DFT results

crystal, case, theory, remark, result
(101)-oriented α-cristobalite SiO2 with a single-silanol surface concentration of 4.9 × 10¹⁴ cm⁻², "N atom (in C7H13HfN2; bonded to 2 H and Hf; accepting an H bond from O) of the adsorbed product of the step O-Hf(C5H5)(NMe2)2* + NH3 → O-Hf(C5H5)(NH2)(NMe2)* + HNMe2 (earlier: HfCp(NMe2)3 binds at O-H and loses NMe2 as HNMe2), adsorption density 0.61 nm⁻²", HSE06 ΔSCF on r2SCAN+rVV10 geometries, "its lab check passed, but had no case like this; the product may have lower forms", "core-level N 1s binding energy (from the vacuum level of the adsorbate-free surface, calibrated to one measured line) 403.82 eV"
amorphous Si3N4 with 4.3 NH2 and 4.3 NH per nm², "surface N atom (bonded to 2 H and Si, and to Hf of the adsorbate; donating an H bond to N; level with the adsorbate-free surface's top heavy atom) beside the adsorbed product of the step N-H* + HfCl4 → N-HfCl3* + HCl, coverage 0.86 per nm²", HSE06 ΔSCF on r2SCAN+rVV10 geometries, "its lab check passed, but had no case like this; one small patch, and a learned potential made the glass; the surface is metastable, as it has a lower form; the product may have lower forms", "core-level N 1s binding energy (from the vacuum level of the adsorbate-free surface, calibrated to one measured line) 403.32 eV; core-level N 1s binding-energy shift (relative to the substrate's own line) 2.25 eV"
"bare, unpassivated (100) TiN", "N atom (in C6H18N3Sn; bonded to 2 C and Sn, and to Ti of the surface; one of 2 alike) of reacted Sn(NMe2)4 (split into C6H18N3Sn (on Ti) and C2H6N (on Ti)), adsorption density 0.86 nm⁻²", RPBE ΔSCF on r2SCAN+rVV10 geometries, "its lab check passed, but had no case like this; other products may be lower; the hole is probably overscreened in this small cell", "core-level N 1s binding energy (from the Fermi level, calibrated to one measured line) 398.78 eV; core-level N 1s binding-energy shift (relative to the substrate's own line) 1.57 eV"
"bare, unpassivated (10-10) AlN", "surface N atom (bonded to H and 3 Al; level with the adsorbate-free surface's top heavy atom) beside reacted iPrOH (split into C3H7O (on Al) and H (on N)), adsorption density 1.08 nm⁻²", PBEsol ΔSCF on r2SCAN+rVV10 geometries, "its lab check passed, but had no case like this; other products may be lower", "core-level N 1s binding energy (from the vacuum level of the adsorbate-free surface, calibrated to one measured line) 402.31 eV; core-level N 1s binding-energy shift (relative to the substrate's own line) 0.96 eV"
"θ-TaN(0001), with a full layer of NH in the places of the next N", -, RPBE ΔSCF on r2SCAN+rVV10 geometries, "its lab check passed, but had no case like this; an idealized termination", "core-level N 1s binding energy (interior line, in the bulk, from the Fermi level, calibrated to one measured line) 398.02 eV"
Ru(0001) surface with a 1/4 ML p(2×2) oxygen adlayer in hcp hollow sites, "N atom (bonded to 3 Ru of the surface) of adsorbed atomic N, adsorption density 0.99 nm⁻²", r2SCAN ΔSCF on r2SCAN+rVV10 geometries, -, "core-level N 1s binding energy (from the Fermi level, calibrated to one measured line) 396.86 eV"
"bare Si(100), with buckled dimers (p(2×2))", "N atom (bonded to 2 C and Si) of intact adsorbed SiH3(NiPr2), coverage 0.85 per nm²", r2SCAN ΔSCF on r2SCAN+rVV10 geometries, "its lab check passed, but had no case like this; at best metastable, as a reacted form is lower", "core-level N 1s binding energy (from the vacuum level of the adsorbate-free surface, calibrated to one measured line) 403.73 eV"
"hydroxylated monoclinic HfO2(-111) surface (2.3 terminal OH/nm², 2.3 bridging OH/nm²)", "N atom (in C6H18N3Zr; bonded to 2 C and Zr) of reacted Zr(NMe2)4 (split into C6H18N3Zr (on Hf and O) and C2H7N (with H from the slab, with no bond to the surface)), adsorption density 0.76 nm⁻²", PBEsol ΔSCF on r2SCAN+rVV10 geometries, "its lab check passed, but had no case like this; other products may be lower", "core-level N 1s binding energy (from the vacuum level of the adsorbate-free surface, calibrated to one measured line) 402.81 eV"
F-terminated amorphous Al2O3 (7.2 F nm⁻²), "N atom (bonded to 2 C and Si, and to Al of the surface) of intact adsorbed SiMe3(NMe2), adsorption density 0.90 nm⁻²", PBEsol ΔSCF on r2SCAN+rVV10 geometries, "its lab check passed, but had no case like this; one small patch, and a learned potential made the glass; the surface is metastable, as it has a lower form; a bond of the surface opens", "core-level N 1s binding energy (from the vacuum level of the adsorbate-free surface, calibrated to one measured line) 406.20 eV"
bare Cu(111) surface, "N atom (bonded to 3 H, and to Cu of the surface) of intact adsorbed NH3, adsorption density 1.14 nm⁻²", RPBE ΔSCF on r2SCAN+rVV10 geometries, -, "core-level N 1s binding energy (from the Fermi level, calibrated to one measured line) 400.00 eV"